DFT results

DFT (r2SCAN) predicts that N1 Zn1 Zr3 in Cmcm has a volume of 17.1 Å³ per atom.
DFT (r2SCAN) predicts that neutral V(Zn) in Ca2 P3 Pt7 Zn1 in I-4m2 (Zn-rich limit) has a defect formation energy of 2.17 eV.
DFT (r2SCAN) gives CaZn2 in P63/mmc a bulk modulus of 55 GPa.
DFT (r2SCAN) gives Au3 La1 Y1 in Cmcm a density of 11.17 g/cm³, an energy above competing phases of 1 meV/atom, a cohesive energy of 4.58 eV/atom and a states at Fermi level of 0.79 per eV per atom.
DFT (r2SCAN) gives the Ir1 Nb1 Ta2(110) surface in Fm-3m an adsorption energy of whole H2O in r2SCAN of -0.83 eV.
As measured, Gd2Mo3O12 (phase not stated) has a density of 4.58 g/cm³ (single crystal). DFT (r2SCAN) predicts that β-gadolinium molybdate in P-42_1m has a density of 4.47 g/cm³, an energy above competing phases of 10 meV/atom and a cohesive energy of 6.16 eV/atom.
hybrid DFT (HSE06) predicts that Nd1 O1 Sb1 Zn1 in P4/nmm has an energy of formation of -1.78 eV per atom.
r²SCAN+rVV10 gives Co1 Pt3 in Pm-3m an energy of formation of -0.13 eV per atom.
r²SCAN+rVV10 predicts that AgInTeSe in I212121 has a volume of 30.5 Å³ per atom.
DFT (r2SCAN) gives Ce1 Co1 Fe1 in Imma a largest atomic moment of 2.61 μB, a magnetisation of 0.52 T and a size of the spin polarisation at Fermi level of 56 %.
hybrid DFT (HSE06) predicts that Se4 Si1 Zn2 in I-4 has a net moment of 0.00 μB per atom.
DFT (r2SCAN) predicts that Zn3BeTe4 in I-42m has a net moment of 0.00 μB per atom.